Crystal; System; Method; Remark; Result
activated complex in the gas-phase protolytic reaction between Ru(NH2)2F3 and NH3 that yields Ru(NH2)3F2 and HF; S = 1/2 pathway; ωB97X-D3(BJ); -; "absolute frequency of the imaginary mode 430 cm^-1; Hirshfeld charge of the first reactant fragment -0.12 e; sum of atomic spin populations over the first reactant 1.00"
transition state of the gas-phase ligand exchange SiH(CH3)2(N(CH3)2) + Al(CH3)3 → Si(CH3)3(N(CH3)2) + AlH(CH3)2; S = 0 pathway; ωB97X-D3(BJ); -; "absolute frequency of the imaginary mode 125 cm^-1; length of the additional N-Al bond between the two reactants 1.98 Å; Mayer bond order of the extra nitrogen–aluminum bond connecting the two reactant fragments 0.59; length of the additional Si-Al bond between the two reactants 2.53 Å; Mayer bond order of the extra silicon–aluminum bond connecting the two reactant fragments 0.23; Hirshfeld charge of the first reactant fragment 0.00 e"
transition state of the gas-phase ligand exchange Ni(CH2CHCH2)Cp + BCl3 → NiCpCl + BCl2CH2CHCH2; step 1 of 2 on the singlet surface; ωB97X-D3(BJ); spin-contaminated; "absolute frequency of the imaginary mode 153 cm^-1; Hirshfeld charge of the first reactant fragment 0.54 e; magnitude of the fragment spin population of reactant 1 0.01"
transition state of the gas-phase abstraction Sc(Me-amd)3 + CH3 → Sc(CH3NC(CH2)NCH3)(Me-amd)2 + CH4; "doublet path; Me-amd: N,N'-dimethylacetamidinate"; ωB97X-D3(BJ); -; "absolute frequency of the imaginary mode 1761 cm^-1; Hirshfeld charge of the first reactant fragment -0.02 e; sum of atomic spin populations over the first reactant 0.47"
transition state of the gas-phase abstraction Rh(acac)3 + CH3 → Rh(CH3C(O)CHC(CH2)O)(acac)2 + CH4; "doublet path; acac: acetylacetonate"; ωB97X-D3(BJ); -; "absolute frequency of the imaginary mode 1704 cm^-1; Hirshfeld charge of the first reactant fragment -0.01 e; sum of atomic spin populations over the first reactant 0.47"
transition state of the gas-phase oxidative addition Rh(EtCp)(CO) + CH3CH2I → Rh(C2H5)(EtCp)I(CO); S = 0 pathway; ωB97X-D3(BJ); -; "absolute frequency of the imaginary mode 410 cm^-1; Hirshfeld charge of the first reactant fragment -0.04 e"
the transition state of the gas-phase ligand exchange SnH(CH3)3 + SiH4 → SnH2(CH3)2 + SiH3CH3; singlet path; ωB97X-D3(BJ); -; "absolute frequency of the imaginary mode 438 cm^-1; length of the additional Sn-Si bond between the two reactants 2.89 Å; Mayer bond order of the extra tin–silicon bond connecting the two reactant fragments 0.30; Hirshfeld charge of the first reactant fragment 0.11 e"
the transition state of the gas-phase protolysis SiBr4 + CH3C(O)OH → SiBr3OC(CH3)(O) + HBr; singlet path; ωB97X-D3(BJ); -; "absolute frequency of the imaginary mode 144 cm^-1; Hirshfeld charge of the first reactant fragment -0.25 e"
activated complex through which WH(O)Cl3 and AlH3 exchange ligands in the gas phase to form WH2(O)Cl2 and AlH2Cl; S = 0 pathway; ωB97X-V; -; "absolute frequency of the imaginary mode 91 cm^-1; Hirshfeld charge of the first reactant fragment 0.10 e"
activated complex through which SiHBr3 and AlH3 exchange ligands in the gas phase to form SiH2Br2 and AlH2Br; S = 0 pathway; ωB97X-D3(BJ); -; "absolute frequency of the imaginary mode 193 cm^-1; length of the additional Si-Al bond between the two reactants 2.93 Å; Mayer bond order of the extra silicon–aluminum bond connecting the two reactant fragments 0.18; Hirshfeld charge of the first reactant fragment 0.01 e"
the transition state of the gas-phase protolysis ReF6 + CH3CH(CH3)OH → Re(CH3CH(CH3)O)F5 + HF; doublet path; ωB97X-D3(BJ); -; "absolute frequency of the imaginary mode 442 cm^-1; Hirshfeld charge of the first reactant fragment -0.18 e; sum of atomic spin populations over the first reactant 0.99"
the transition state of the gas-phase reaction Ru(dmbd)(CO)2 + Si(CH3)(OSiH3)3 → Ru(Si(OSiH3)3)(dmbd)(CH3)(CO)2; "singlet path; second reactant: a molecular model of a methyl; surface modeled: a low-k organosilicate; dmbd: 2,3-dimethylbutadiene"; ωB97X-D3(BJ); -; "absolute frequency of the imaginary mode 164 cm^-1; Hirshfeld charge of the first reactant fragment 0.18 e"
the transition state of the gas-phase ligand exchange Pt(MeCp)(CH3)3 + SiH(CH3)3 → PtH(MeCp)(CH3)2 + Si(CH3)4; singlet path; ωB97X-D3(BJ); -; "absolute frequency of the imaginary mode 173 cm^-1; length of the additional Pt-C bond between the two reactants 2.56 Å; Mayer bond order of the extra platinum–carbon bond connecting the two reactant fragments 0.13; length of the additional Pt-Si bond between the two reactants 2.38 Å; Mayer bond order of the extra platinum–silicon bond connecting the two reactant fragments 0.49; Hirshfeld charge of the first reactant fragment -0.08 e"
activated complex in the gas-phase protolytic reaction between HfF4 and PH3 that yields Hf(PH2)F3 and HF; S = 0 pathway; ωB97X-D3(BJ); -; "absolute frequency of the imaginary mode 428 cm^-1; Hirshfeld charge of the first reactant fragment -0.10 e"
the transition state of the gas-phase protolysis SiH2Cl2 + H2 → SiH3Cl + HCl; singlet path; ωB97X-D3(BJ); -; "absolute frequency of the imaginary mode 819 cm^-1; length of the additional Si-H bond between the two reactants 1.78 Å; Mayer bond order of the extra silicon–hydrogen bond connecting the two reactant fragments 0.22; Hirshfeld charge of the first reactant fragment -0.12 e"
the transition state of the gas-phase protolysis Ta((CH3)3CN)(N(CH3)2)3 + H2O2 → Ta((CH3)3CN)(N(CH3)2)2(OOH) + HN(CH3)2; singlet path; ωB97X-D3(BJ); -; "absolute frequency of the imaginary mode 595 cm^-1; Hirshfeld charge of the first reactant fragment 0.12 e"
transition state of the gas-phase protolysis MoCp2Cl2 + N2H4 → Mo(NH2NH)Cp2Cl + HCl; step 2 of 2 on the singlet surface; ωB97X-D3(BJ); -; "absolute frequency of the imaginary mode 234 cm^-1; Hirshfeld charge of the first reactant fragment 0.12 e"
activated complex in the gas-phase protolytic reaction between MoO2Cl2 and HBr that yields MoO2BrCl and HCl; S = 0 pathway; ωB97X-D3(BJ); -; "absolute frequency of the imaginary mode 488 cm^-1; Hirshfeld charge of the first reactant fragment -0.05 e"